First-principles data

compound, symmetry, functional, remark, total magnetic moment per atom [μB/atom]
tetragonal Zr₂Nb₂Si₄Sb₂SeS, "P4mm, #99", r2SCAN, -, 0.00
cubic Ni₆CuZnN₂ (nickel copper zinc nitride), "Pm3̄m, #221", PBEsol, the magnetic order is undecided, 0.00
monoclinic Cu₆SnSi₂S₉, "Cc, #9", r2SCAN, -, 0.00
trigonal NaHf₆N₇ (sodium hafnium nitride), "P3̄m1, #164", r2SCAN+rVV10, -, 0.00
ZnBeSi2N4, Pmc21, HSE06, -, 0.00
trigonal intermetallic HfGa₂Al, "P3̄m1, #164", r2SCAN, -, 0.00
tetragonal intermetallic W₄Ni₂Rh₃Ir₇, "P4̄m2, #115", r2SCAN, the magnetic order is undecided, 0.00
Fe3Co2, R-3m, r2SCAN, -, 2.43
Hg(NO3)2, P42/nmc, r2SCAN+D4, -, 0.00
orthorhombic LaNb₂O₆ (lanthanum niobium oxide), "Pmma, #51", r2SCAN, the magnetic order is undecided, 0.05
calcia, -, HSEsol, -, 0.00
monoclinic TlAg₆V₅F₃₆ (thallium silver vanadium fluoride), "C2/m, #12", r2SCAN, the magnetic order is undecided, 0.04
rhombohedral Ba₃As₂Se₆, "R3c, #161", r2SCAN+rVV10, -, 0.00
GeTe3O8, Ia-3, HSE06, -, 0.00
tetragonal TaPd₃H (tantalum palladium hydride), "I4mm, #107", r2SCAN, the magnetic order is undecided, 0.08
cubic intermetallic La₃Cu₃Bi₄, "I4̄3d, #220", r2SCAN, -, 0.00